{"formula": "ordered Hf0.5Zr0.5Se1.5Te0.5", "sg": "P3m1", "xc": "rVV10", "lowest optical phonon at the zone centre (negative if imaginary) [cm⁻¹]": 22.11}
{"formula": "ZrTe2S6", "sg": "C2/m", "case": "-3% (001) biaxial strain, out-of-plane dimension fixed", "xc": "HSE06+D3(BJ)", "lowest optical phonon at the zone centre (negative if imaginary) [cm⁻¹]": -62.75}
{"formula": "rhombohedral BiBaO3", "case": "under biaxial strain of +1.5% in the (11-20) plane", "xc": "PET-MAD-S 1.6 (machine-learned potential)", "remark": "doubtful: the cells may differ in a second way, such as a distortion that only some of them made, so their differences needn't come from the stated change", "lowest optical phonon at the zone centre (negative if imaginary) [cm⁻¹]": 56.64}
{"formula": "PtSeTe", "sg": "P-3m1", "case": "-2.25% uniaxial strain along [1-100]", "xc": "rVV10", "lowest optical phonon at the zone centre (negative if imaginary) [cm⁻¹]": 32.75}